First-principles data

perovskite SrTiO3 with 1 Ti replaced by Zr in a supercell of 4 formula units, (110)-oriented film under +2% biaxial strain, space group P1 by HSE06 on r2SCAN+rVV10 geometries (remark: not checked against measurements; for one orientation of the dopants) → calculated bandgap 3.95 eV
monoclinic (P21/c) Hf0.5Zr0.5O2 with Mg on 6.25% of the cation sites and compensating vacancies on 3.12% of the O sites, clamped to the polar phase's (001) plane at 0% biaxial strain, in its own lowest orientation, one quasi-random Hf15Zr15Mg2O62 cell by HSE06 on r2SCAN+rVV10 geometries (remark: not checked against measurements) → calculated bandgap (counting any defect levels) 5.27 eV
HfO2 in space group Pca2₁ (No. 29), +1% biaxial strain in the (001) plane of the film by G0W0@r2SCAN on r2SCAN+rVV10 geometries (remark: not checked against measurements) → calculated bandgap 6.45 eV
wurtzite Al0.67Sc0.33N with In on 12.5% of the cation sites, stress-free, one quasi-random Al26Sc16In6N48 cell, lowest unconstrained path found for polarization reversal in 48 formula units by HSE06 on r2SCAN+rVV10 geometries → calculated bandgap (at the transition state) 3.65 eV
monoclinic Hf0.5Zr0.5O2 (P21/c) alloyed with Ga and Ta at 6.25% and 6.25% of the metal sites, respectively, fully relaxed, single Hf14Zr14Ga2Ta2O64 SQS by HSE06 (remark: not checked against measurements) → calculated bandgap (counting any defect levels) 5.22 eV
Sc-substituted wurtzite AlN (8.33% cation-site substitution), (0001) film, in-plane biaxial strain +3%, a single quasi-random Al44Sc4N48 configuration, best (lowest) unconstrained path found for reversing P in 48 f.u. by HSE06 on r2SCAN+rVV10 geometries → calculated bandgap (at the transition state) 4.53 eV
wurtzite GaN with Mg on 4.17% of the cation sites and Sn on 4.17% of the cation sites, stress-free, one quasi-random Ga44Mg2Sn2N48 cell by r²SCAN (remark: the same calculation in HSE06 missed its lab check) → calculated bandgap (counting any defect levels) 2.10 eV
Ce-substituted Pca2₁ ZrO2, 6.25% of cation sites, (111) epitaxial film, biaxial strain of -3%, alloy modelled by one Zr30Ce2O64 SQS, spatially uniform switching by oxygen transit through the metal planes, via Pbcm by HSE06 on r2SCAN+rVV10 geometries → calculated bandgap (at the transition state) 4.08 eV
ZrO2 + 25 at.% Ce (cation basis), orthorhombic Pbca, antipolar, fully relaxed, single Zr24Ce8O64 SQS by PBEsol (remark: not checked against measurements) → calculated bandgap (counting any defect levels) 2.04 eV
CaHfO3 in its perovskite form, biaxially strained (001) film, ε = +2%, space group P21/m by PBEsol (remark: not checked against measurements) → calculated bandgap 4.37 eV
t-phase ZrO2 (space group P42/nmc) with 6.25 cation% Ge, epitaxial constraint: polar phase (111), biaxial strain -2%, orientation of lowest energy for this phase, 1 SQS, Zr30Ge2O64 by r2SCAN+rVV10 (remark: not checked against measurements) → calculated bandgap (counting any defect levels) 4.67 eV
defect-pyrochlore BiAlO3, stress-free, space group Cc by HSE06 on r2SCAN+rVV10 geometries (remark: not checked against measurements; the defect-pyrochlore cell's phonons weren't tested) → calculated bandgap 3.56 eV
tetragonal P42/nmc Hf0.5Zr0.5O2 with Ga substituting 6.25% of the cation sites and charge-compensating vacancies on 1.56% of the O sites, epitaxial constraint: polar phase (111), biaxial strain 0%, orientation of lowest energy for this phase, 1 SQS, Hf15Zr15Ga2O63 by HSE06 on r2SCAN+rVV10 geometries (remark: not checked against measurements; the tetragonal cell is distorted, and is tetragonal only on average) → calculated bandgap (counting any defect levels) 5.80 eV
tetragonal P42/nmc ZrO2 with Gd substituting 6.25% of the cation sites and charge-compensating vacancies on 1.56% of the O sites, epitaxial constraint: polar phase (001), biaxial strain -2%, orientation of lowest energy for this phase, 1 SQS, Zr30Gd2O63 by r2SCAN+rVV10 (remark: not checked against measurements; 4f levels left out) → calculated bandgap (counting any defect levels) 4.47 eV
Pbcn-phase HfO2 with Sn substituting 25% of the cations, fully relaxed, single Hf24Sn8O64 SQS by LDA (remark: not checked against measurements) → calculated bandgap (counting any defect levels) 3.84 eV
HfO2, tetragonal, S.G. P42/nmc, cation sites 12.5% Al and 12.5% Ta, fully relaxed, single Hf24Al4Ta4O64 SQS by r²SCAN (remark: not checked against measurements; the tetragonal cell is distorted, and is tetragonal only on average) → calculated bandgap (counting any defect levels) 4.12 eV
Ce-substituted Pca2₁ HfO2, 6.25% of cation sites, (001) layer under equibiaxial strain of -3%, one Hf30Ce2O64 special quasi-random cell, domain-wall-free polarization reversal through the tetragonal phase by HSE06 on r2SCAN+rVV10 geometries → calculated bandgap (at the transition state) 4.30 eV
t-phase HfO2 (space group P42/nmc) with 6.25 cation% Ti, epitaxial constraint: polar phase (001), biaxial strain 0%, orientation of lowest energy for this phase, 1 SQS, Hf30Ti2O64 by HSE06 on r2SCAN+rVV10 geometries (remark: not checked against measurements; the tetragonal cell is distorted, and is tetragonal only on average) → calculated bandgap (counting any defect levels) 5.07 eV
ZnO, layered hexagonal, buckling suppressed by constraint, Mg dopant on 25% of cation sites, fully relaxed, single Zn36Mg12O48 SQS by r2SCAN+rVV10 (remark: the same calculation in HSE06 missed its lab check) → calculated bandgap (counting any defect levels) 1.77 eV
tetragonal (P42/nmc) ZrO2 with uncompensated O vacancies on 3.12% of the O sites, supercell of Zr32O62, σ_ij = 0 for all components by HSE06 (remark: not checked against measurements) → calculated bandgap (counting any defect levels) 1.93 eV
Si-substituted Pca2₁ ZrO2, 6.25% of cation sites, (111) film, +1% biaxial strain, one Zr30Si2O64 SQS by HSE06 on r2SCAN+rVV10 geometries (remark: not checked against measurements; the polar phase is strongly distorted) → calculated bandgap (counting any defect levels) 5.42 eV
monoclinic (P21/c) ZrO2 with Al on 6.25% of the cation sites, Gd on 6.25% of the cation sites and compensating vacancies on 3.12% of the O sites, stress-free, one quasi-random Zr28Al2Gd2O62 cell by HSE06 on r2SCAN+rVV10 geometries (remark: not checked against measurements; 4f levels left out) → calculated bandgap (counting any defect levels) 5.00 eV
polar orthorhombic (Pca21) Hf0.5Zr0.5O2 with Mo on 12.5% of the cation sites and compensating vacancies on 6.25% of the cation sites, stress-free, one quasi-random Zr14Hf12Mo4O64 cell by HSE06 on r2SCAN+rVV10 geometries (remark: not checked against measurements) → calculated bandgap (counting any defect levels) 3.10 eV
wurtzite AlN:Si with 6.25% cation-site substitution and 2.08% of cation sites vacant for charge compensation, stress-free, single Al44Si3N48 special quasirandom structure, collective polarization reversal through the hexagonal-BN-like intermediate by HSE06 on r2SCAN+rVV10 geometries → calculated bandgap (at the transition state) 4.40 eV